Simulation summary

Calculations on an O atom (neighbours Ga at 1.83 Å (which has 4 O), In at 2.09 Å (4 O), In at 2.12 Å (5 O); 2.57 Å from the defect) at an O vacancy holding one H (charge 0; as H on metal; the missing O was bonded to 3 In; nearest metals In at 2.0 Å, In at 2.3 Å, In at 2.5 Å, In at 3.0 Å and In at 3.5 Å) in amorphous 3:2:1 indium-gallium-zinc oxide with r2SCAN meta-GGA (remark: a learned potential made the glass; it may ionize in a larger cell; this form is never the stable one in HSE06) yield an atomic s spin population ρs in the PAW sphere of 0.005 electrons and a p-orbital spin population in the atom's PAW sphere of 0.032 electrons.

Calculations on a Zn atom (neighbours O at 1.95, 2.00, 2.00 and 2.08 Å; nearest metal In at 2.97 Å; 2.24 Å from the defect) at an O vacancy (charge +1; the missing O was bonded to 2 In, 1 Ga and 1 Zn; nearest metals Zn at 2.2 Å, In at 2.3 Å, In at 2.3 Å, Ga at 2.5 Å and Zn at 3.3 Å) in amorphous InGaZnO4 with r2SCAN meta-GGA (remark: a learned potential made the glass; the structure isn't a minimum in HSE06; it may ionize in a larger cell; this form is never the stable one in HSE06) yield an atomic s spin population ρs in the PAW sphere of 0.006 electrons, a p-orbital spin population in the atom's PAW sphere of 0.008 electrons and a local d spin magnetization in the PAW sphere of 0.012 electrons.

With LAK on r2SCAN geometries, we obtain for a Ga atom (neighbours O at 1.84, 1.90, 1.93 and 2.03 Å; nearest metal Ga at 3.11 Å; 1.94 Å from the defect) at an O vacancy holding one H (charge 0; as H on metal; the missing O was bonded to 3 Ga; nearest metals Ga at 1.8 Å, Ga at 1.8 Å, Ga at 1.9 Å, Ga at 3.1 Å and Ga at 3.7 Å) in amorphous Ga2O3 (remark: a learned potential made the glass; this form is never the stable one in HSE06) an atomic s spin population ρs in the PAW sphere of 0.003 electrons, a p-orbital spin population in the atom's PAW sphere of 0.003 electrons and a local d spin magnetization in the PAW sphere of 0.001 electrons.

With HSE06 on r2SCAN geometries, we obtain for an O atom (neighbours Ga at 1.87 Å (which has 4 O), Ga at 1.91 Å (4 O), Ga at 1.98 Å (4 O); H at 2.28 Å; 2.28 Å from the defect) at interstitial H (charge 0; as H on metal; nearest metals Ga at 2.1 Å, Ga at 2.5 Å, In at 2.5 Å, Ga at 2.6 Å and Ga at 3.1 Å) in amorphous In-Ga oxide (In:Ga = 1:2) (remark: a learned potential made the glass; this form is never the stable one in HSE06) an atomic s spin population ρs in the PAW sphere of 0.004 electrons and a p-orbital spin population in the atom's PAW sphere of 0.057 electrons.